Simulation summary

At the harmonic transition-state theory on RPBE//rev-vdW-DF2 level, bond cleavage in CH4* yielding CH3* + H* on ε-TaN(10-11) terminated by N atoms shows a log10 of the forward rate constant in s⁻¹ (200 °C) of 9.2, a log10 of the forward rate constant in s⁻¹ (300 °C) of 9.7, a log10 of the forward rate constant in s⁻¹ (400 °C) of 10.1, a log10 of the backward rate constant in s⁻¹ (300 °C, per site at unit coverages) of 3.1 and a log10 of the reaction probability per collision from the gas (300 °C) of -4.7. According to r²SCAN+rVV10, the reaction Ru(tmm)(CO)3 → Ru(tmm)(CO)2* + CO* (Ru(tmm)(CO)3 = tricarbonyl(trimethylenemethane)ruthenium) at a full inhibitor layer of ethanol (bound by EtOH → C2H5O* + ½ H2; 4.2 per nm²) on clean platinum (111) surface (in-plane cell area 1.67 nm²) (remark: the reference layer relaxed to a lower form) has a Bader charge of the reacting Ru atom at the transition state of 0.77 e and a Bader charge of the reacting C atom at the transition state of 0.99 e. According to binary-encounter-Bethe (BEB) theory on Hartree-Fock orbitals with an ωB97M-V threshold, gaseous SrCl2 (name: strontium dichloride) (remark: not checked against measurements) has a total electron-impact ionization cross section at 100 eV of 10.2 Å², a total electron-impact ionization cross section at 200 eV of 7.48 Å², a total electron-impact ionization cross section at 500 eV of 4.14 Å² and a total electron-impact ionization cross section at 1000 eV of 2.45 Å². According to HSE06 on r²SCAN geometries, an In atom (bonded to 5 O; 2.65 Å from the defect) at interstitial H (charge +1; as a hydroxyl; nearest metals In at 2.5 Å, In at 2.6 Å, Zn at 2.7 Å, In at 2.8 Å and Zn at 2.8 Å) in amorphous In-Ga-Zn oxide (In:Ga:Zn = 1:1:2) (remark: such values missed their lab check, which had only other elements; a learned potential made the glass) has a quadrupole coupling C_Q of ¹¹⁵In of -357 MHz. According to transition-state theory on r²SCAN+rVV10, the reaction N-H* + Hf(OtBu)4 → N-Hf(OtBu)3* + tBuOH (Hf(OtBu)4 = tetrakis(tert-butoxo)hafnium) at a full inhibitor layer of acetic acid (bound by AcOH + NH2* → C2H3O2* + NH3; 4.3 per nm²) on amorphous Si3N4 with 4.3 NH2 and 4.3 NH per nm² (1.16 nm² cell, gas at 10 Pa) (remark: not checked against measurements; from a constrained structure, not a true saddle; its edge-sharing tetrahedra may be unusually reactive; one patch of a glass that a learned potential made; the slab has a lower form; with estimated vibrations) has a log10 of the reaction probability per collision (250 °C) of -25.8. According to RPBE//r²SCAN+rVV10, the etch step *W + *OH + HF(g) → *W-F + H2O(g) (HF turning OH into H2O; once the site has reacted with 1 HF) on W(110), with half a layer of O in threefold hollows (2×1) (1.13 nm² slab cell) (remark: not checked against measurements) has an adsorption energy before reaction (negative if bound) of -0.26 eV, a reaction energy (from the separated reactants to the separated products) of 0.08 eV, a reaction energy (from the separated reactants to the separated products, at the best site found) of 0.09 eV and a reaction energy (from the separated reactants to the adsorbed products, before desorption) of -0.20 eV. According to r²SCAN, diffusion of interstitial O in molybdenum in Im-3m (O in 4-fold Mo coordination at the rate-determining saddle point for three-dimensional diffusion) (remark: rough, from a coarse k-mesh) has a relaxation volume of 9.6 Å³. At the optB88-vdW//rev-vdW-DF2 level, adsorbed Al(CH3CH(CH2)CH3)Cl on NiAl(110) with mixed Al/Ni termination (remark: the same calculation in rev-vdW-DF2 missed its lab check) shows a formation energy (against Al(s), CH4(g), HCl(g) and H2(g)) of -0.20 eV. At the PBE0-D3(BJ)/SMD//B3LYP-D4 level, the aqueous oxidation of the Si-Ge bond of SiH2(GeH3)-GeH3 (a cluster model of SiGe) by H2O2 with HF (3 further explicit waters, etchant at 1 mol/L, its parts already together, one-step oxidation) (remark: this method missed its lab check; ωB97M-V's barriers for Ge and SiGe are far above those from measured etch rates) shows a Gibbs energy barrier at 25 °C (largest rise from the reactants or any minimum reached first) of 113.7 kJ/mol and a log10 of the Eyring rate per bond in s⁻¹ (25 °C, 1 mol/L of preassociated etchant) of -7.1. At the optB88-vdW//rev-vdW-DF2 level, the reaction WCl5(g) + 2 SiCl4(g) + 13/2 H2(g) → WSi2(s) + 13 HCl(g) (remark: this method missed its lab check, putting depositions too far uphill) shows an electronic reaction energy of 6.66 eV, a reaction free energy with each gas at 1 bar (200 °C) of 4.11 eV, a reaction free energy with each gas at 1 bar (300 °C) of 3.58 eV and a reaction free energy with each gas at 1 bar (400 °C) of 3.05 eV. According to r²SCAN+rVV10, AlN (wurtzite), Mg content 16.7% and Zr content 16.7% of cation sites ((0001) layer biaxially strained by +1%, one quasi-random Al32Mg8Zr8N48 structure, one polar domain) (remark: not checked against measurements) has an elastic constant C11 of 296 GPa, an elastic constant C12 of 133 GPa, an elastic constant C13 of 120 GPa, an elastic constant C33 of 208 GPa and an elastic constant C44 of 104 GPa. According to r²SCAN + T-matrix and Boltzmann transport, a P-on-Ga substitution in α-gallium oxide in R-3c (direction-averaged, q = +2, n_def = 1e20 cm⁻³, carrier-phonon scattering not included) (remark: this method missed its lab check on dopants that give free carriers) has a lattice thermal conductivity at 300 K (with only the defect's mass change) of 16.0 W/(m K).